DFT results

Task: estimate the r²SCAN result for the neutral indium vacancy in AgCdInS3 (space group Pna2_1) (μ_In at the In-rich limit).
Answer: defect formation energy 4.62 eV

Task: estimate the r²SCAN result for the neutral oxygen vacancy in Ni2GaSbO6 (space group R3) (μ_O at the O-rich limit).
Answer: defect formation energy 3.51 eV

Q: What does r²SCAN give for a neutral N vacancy in ScTaN2 (space group P4/mmm) (N-rich)?
A: The defect formation energy is 2.36 eV.

Task: estimate the r²SCAN+rVV10 result for the neutral mercury vacancy in Hg3TeS2 (space group Cc) (μ_Hg at the Hg-rich limit).
Answer: defect formation energy 1.22 eV

Q: What does r²SCAN give for the neutral copper vacancy in ZrCu4Ag (space group F-43m) (μ_Cu at the Cu-rich limit)?
A: The defect formation energy is 1.21 eV.

Q: What does r²SCAN give for the neutral sulfur vacancy in SrAs2S4 (space group P1) (μ_S at the S-rich limit)?
A: The defect formation energy is 0.65 eV.

Q: What does r²SCAN give for the neutral sulfur vacancy in CaLa5S8 (space group I-4) (μ_S at the S-rich limit)?
A: The defect formation energy is 4.42 eV.

Task: estimate the r²SCAN result for a neutral Te vacancy in CuGaGeTe4 (space group I-4) (Te-rich).
Answer: defect formation energy 1.76 eV

Q: What does r²SCAN give for the neutral germanium vacancy in NiGeF6 (space group R-3) (μ_Ge at the Ge-rich limit)?
A: The defect formation energy is 13.66 eV.

Task: estimate the r²SCAN result for the neutral sulfur vacancy in PtSc6S4 (space group Cmcm) (μ_S at the S-rich limit).
Answer: defect formation energy 4.41 eV

Q: What does r²SCAN+U give for a neutral O vacancy in NiFe2O4 (space group P4122) (O-rich)?
A: The defect formation energy is 4.21 eV.

Task: estimate the r²SCAN result for the neutral sulfur vacancy in Mg2CdS3 (space group Fdd2) (μ_S at the S-rich limit).
Answer: defect formation energy 3.50 eV